DFT results

r²SCAN gives Pd<sub>2</sub>Be in #139 a mean Bader charge (Pd) of -0.78 e and a mean Bader charge (Be) of 1.56 e. r²SCAN gives ZrAg<sub>3</sub> in #59 a mean Bader charge (Zr) of 1.63 e and a mean Bader charge (Ag) of -0.54 e. r²SCAN gives Nb<sub>3</sub>NiN in #63 a mean Bader charge (Nb) of 1.06 e, a mean Bader charge (Ni) of -1.38 e and a mean Bader charge (N) of -1.78 e. r²SCAN gives YZnGa in #44 a mean Bader charge (Y) of 1.62 e, a mean Bader charge (Zn) of -0.69 e and a mean Bader charge (Ga) of -0.93 e. r²SCAN gives TiNiC in #189 a mean Bader charge (Ti) of 1.59 e, a mean Bader charge (Ni) of -0.05 e and a mean Bader charge (C) of -1.54 e. r2SCAN+rVV10 predicts that C28H20N2 in P-1 has a mean Bader charge (C) of 0.05 e, a mean Bader charge (H) of 0.06 e and a mean Bader charge (N) of -1.29 e. r²SCAN predicts that Y<sub>3</sub>In in #139 has a mean Bader charge (Y) of 0.73 e and a mean Bader charge (In) of -2.19 e. r²SCAN gives Ba<sub>4</sub>Mg in #67 a mean Bader charge (Ba) of 0.37 e and a mean Bader charge (Mg) of -1.49 e. r2SCAN+rVV10 predicts that Rb3TaTe2Se2 in Fmm2 has a mean Bader charge (Rb) of 0.80 e, a mean Bader charge (Ta) of 1.69 e, a mean Bader charge (Te) of -1.03 e and a mean Bader charge (Se) of -1.01 e. r²SCAN predicts that Ru<sub>2</sub>Rh<sub>6</sub>Pt in #12 has a mean Bader charge (Ru) of 0.27 e, a mean Bader charge (Rh) of -0.02 e and a mean Bader charge (Pt) of -0.39 e. r²SCAN predicts that W2MnFe5B2 in P4/mbm has a mean Bader charge (W) of 0.71 e, a mean Bader charge (Mn) of 0.33 e, a mean Bader charge (Fe) of -0.06 e and a mean Bader charge (B) of -0.72 e. r²SCAN gives Na2Zn2S3 in C2/c a mean Bader charge (Na) of 0.86 e, a mean Bader charge (Zn) of 0.93 e and a mean Bader charge (S) of -1.19 e. r2SCAN+rVV10 gives La<sub>6</sub>IrS<sub>5</sub> in #12 a mean Bader charge (La) of 1.60 e, a mean Bader charge (Ir) of -2.04 e and a mean Bader charge (S) of -1.51 e. r2SCAN+rVV10 gives Y<sub>3</sub>HfSb<sub>5</sub> in #193 a mean Bader charge (Y) of 1.67 e, a mean Bader charge (Hf) of 1.31 e and a mean Bader charge (Sb) of -1.26 e. r2SCAN+rVV10 predicts that Rb<sub>5</sub>H<sub>4</sub>Cl in #71 has a mean Bader charge (Rb) of 0.79 e, a mean Bader charge (H) of -0.78 e and a mean Bader charge (Cl) of -0.85 e. r²SCAN predicts that Ba<sub>2</sub>UN<sub>3</sub> in #67 has a mean Bader charge (Ba) of 1.38 e, a mean Bader charge (U) of 1.89 e and a mean Bader charge (N) of -1.55 e.